Computed values

As_Si near the interface of HfO2/SiO2 on Si0.75Ge0.25(001) strained to Si, 3.1 Å beneath interface 1 in Si0.75Ge0.25, upper (001) Si0.75Ge0.25–SiO2 interface; TASK (remark: one site in one model; shallow levels aren't counted); thermodynamically stable charge state for all Fermi levels in the Si0.75Ge0.25 gap 1 e
interstitial O near the interface of SiO2 on Si0.75Ge0.25(110) strained to Si, 8.7 Å into the Si0.75Ge0.25 from interface 1, bonded to 2 Si at charge 0; HISS (remark: one site in one model; shallow levels aren't counted); thermodynamically stable charge state for all Fermi levels in the Si0.75Ge0.25 gap 0.00 e